DFT results

bare Ir(111), band of the rock of CH3 bonded to N (the highest in wavenumber of 3 such; one mode per cell) at the reacting site after the step SiMe3* → SiMe2* + Me* (earlier: SiMe3(NMe2) dissociates at its bond to NMe2), 1.0 nm² cell; PBEsol (remark: not checked against measurements; the product may have lower forms); IR intensity per cell from the dynamic dipole normal to the surface: 0.7 km/mol
gallium(III) nitride, defect pair of the H interstitial and Sn substituting for Ga, charge +1, spin 1/2, about Cs symmetry, nucleus: N with 3 Ga at 1.95 to 1.97 Å and 1 Sn at 2.08 Å, 2.08 Å from the atom with the most spin; PBEsol on HSE06 geometries (remark: this charge is never the stable one); a_iso(¹⁴N): 33.2 MHz; dipolar hyperfine coupling T of ¹⁴N (A∥ = A_iso + 2T): 5.98 MHz; CQ(¹⁴N): 0.49 MHz; net spin within the atom's Voronoi cell: 0.123 electrons
cubic dysprosium(III) oxide, Cl interstitial; r²SCAN (remark: this charge state isn't settled); Bader charge on Cl for defect charge state q = +3: 0.68 e
SiH2(NHtBu)2 adsorbed on bare wurtzite ZnO(10-10), molecular adsorption, coverage 0.54 nm⁻²; r2SCAN+rVV10 (remark: at best metastable, as a reacted form is lower in r2SCAN+rVV10); min. d(N–Zn), adsorbate N to surface Zn: 1.96 Å; min. d(Si–O), adsorbate Si to surface O: 1.69 Å; largest change in d(Si–N) from the free to the adsorbed molecule: 0.281 Å; largest change in d(C–N) from the free to the adsorbed molecule: 0.040 Å; largest change in d(N–H) from the free to the adsorbed molecule: 0.012 Å
rutile germanium oxide, defect pair of Al substituting for Ge and Al substituting for Ge, lowest-energy configuration for each charge state; HSEsol (remark: the supercell may bias an open shell's anisotropy; not checked against measurements); lowest principal elastic dipole moment at charge 0 (positive sign: defect expands the lattice): -6.6 eV; median of the three elastic dipole tensor eigenvalues for the defect with charge 0 (positive when the crystal tends to expand): 1.2 eV; largest principal value of the elastic dipole tensor in charge state 0 (positive for lattice expansion): 9.4 eV
reaction Ni(CH3NC(CH3)NCH2)(Me-amd)* → Ni(Me-amd)* + CH3NC(CH3)NCH2* on Al-terminated Ni2Al3(10-11), Me-amd: N,N'-dimethylacetamidinate; rev-vdW-DF2 (remark: this method puts whole depositions too far uphill); reaction energy with each species adsorbed separately: -0.69 eV
Sn_Ga with added H near the a-Al2O3/a-InGaZnO4 interface, d_int = 2.5 Å (in a-InGaZnO4, from interface #2); r²SCAN (remark: one site in one model; not checked against measurements); DFT reaction energy of passivation against H2 molecules, EF at mid-gap in amorphous InGaZnO4 (negative values exothermic): -1.25 eV
Si-Si + N complex at a regular bond near the SiO2/Si(001) interface, d_int = 0.2 Å (in a-SiO2, from interface #2); r²SCAN (remark: one site in one model; the defect moves or rebonds away from this site; not checked against measurements); E_bind (isolated N atom reference, EF = E_VBM(Si), > 0 if bound): 5.46 eV